Simulation summary

[r2SCAN+rVV10] SrCd2As6O18 (R-3m, No. 166), (11-23) surface: ionization energy = 7.46 eV